Simulation summary

zinc-blende InAs in F-43m, Ni on In's site, neutral, 3 unpaired electrons; PBEsol (remark: from a small supercell, whose images affect the defect strongly); distance from Ni to As (the nearest As): 2.34 Å; distance from Ni to As (the 2nd to 4th nearest As): 2.34 Å
NH₂/NH-terminated β-Si₃N₄(10-10) (4.5 NH₂/nm², 4.5 NH/nm²), etch step (*N)3SiF + HF(g) → (*N)2SiF2 + *NH (HF breaking the Si-N back bond), 1.32 nm² cell; HSE06-D3(BJ)//r²SCAN+rVV10 (remark: r2SCAN+rVV10 missed its lab check on barriers; a higher saddle may lie on the way); activation barrier (from the adsorbed state): 1.98 eV; transition-state energy (relative to the separated reactants): 1.08 eV; reverse barrier: 1.37 eV
RhO(CHD)(ad) → RhO(ad) + CHD(ad) on rhodium (100), chd: 1,3-cyclohexadiene; rev-vdW-DF2; Rh-C distance in the transition state (breaking bond): 3.29 Å; magnitude of the transition state's imaginary frequency (rigid slab): 84 cm-1; net Bader charge on the adsorbate in the transition state: -0.66 e; zero-point correction to the forward barrier: -0.01 eV
amorphous In-Ga-Zn oxide (In:Ga:Zn = 1:1:2), In atom (bonded to 5 O; 2.73 Å from the defect) at an O vacancy (charge +2; the missing O was bonded to 1 In and 2 Zn; nearest metals Zn at 2.0 Å, Zn at 2.4 Å, In at 2.7 Å, Ga at 3.1 Å and Ga at 3.5 Å); LAK on r²SCAN geometries (remark: such values missed their lab check, which had only other elements; a learned potential made the glass); quadrupole coupling C_Q of ¹¹⁵In: -403 MHz
SiC in P63mc, N on Si's site at the Si core of the basal 90° Shockley partial, 4H polytype, Burgers vector 1/3⟨1-100⟩, line along ⟨11-20⟩, glide plane (0001), core structure: glide set, with the single-period reconstruction, one defect per 12.3 Å of line; HSE06 on r²SCAN geometries (remark: not checked against measurements); most stable charge state (at the core, Fermi level at mid-gap): 0.00 e; most stable charge state (in the bulk, Fermi level at mid-gap): 1 e; transition level above the bulk valence band (+1/0, at the core): 1.12 eV; transition level above the bulk valence band (0/-1, at the core): 1.84 eV; transition level above the bulk valence band (+1/0, in the bulk): 1.83 eV; transition level above the bulk valence band (0/-1, in the bulk): 2.13 eV
ScAl in Pm-3m, isolated [100] nanowire with a diameter of 0.6 nm, made, 5 atoms per repeat, as Al3Sc2, 300 K, current along the wire; r2SCAN (remark: not checked against measurements; magnetic here, unlike the bulk, perhaps spuriously; functionals differ widely on its moments; another spin state competes; very sensitive to the Fermi level); ballistic conductance: 1.10 G₀; ballistic conductance per cross-sectional area: 0.300 ×10¹⁵ S/m²; ratio to the bulk's ballistic conductance per area: 0.791; ratio to the bulk's conductivity (at the same constant relaxation time): 0.787; share of the ballistic conductance in the majority spin channel: 48 %
amorphous In-Ga oxide (In:Ga = 2:1), O atom (neighbours In at 2.03 Å (which has 6 O), In at 2.07 Å (5 O), In at 2.15 Å (6 O); 2.72 Å from the defect) at an O vacancy holding one H (charge +1; as H on metal; the missing O was bonded to 2 In and 2 Ga; nearest metals Ga at 1.8 Å, Ga at 2.6 Å, In at 2.7 Å, Ga at 3.5 Å and Ga at 3.5 Å); HSE06 ΔSCF on r²SCAN geometries (remark: not checked against measurements; a learned potential made the glass; includes a lasting rearrangement of the glass; without the cell's charged background, about 0.2 eV higher per unit of positive charge); core-level O 1s binding-energy shift (relative to its element's mean in the defect-free film): -0.37 eV
bare a-InGaZnO₄, reaction Si2Cl6 → SiCl3* + SiCl3* (dissociative adsorption; SiCl3 = trichlorosilyl), 1.16 nm² cell; rev-vdW-DF2//r²SCAN+rVV10 (remark: not checked against measurements; one patch of a glass that a learned potential made); adsorption energy before reaction (negative if bound): -1.64 eV; reaction energy (from the separated reactants to the product): -2.51 eV; reaction energy (from the separated reactants to the product, at the best site found): -2.87 eV